Calculated properties

compound  space group  method  energy separation between the two highest valence bands [eV]
C11H16O8  P21, monoclinic  r2SCAN+rVV10  0.07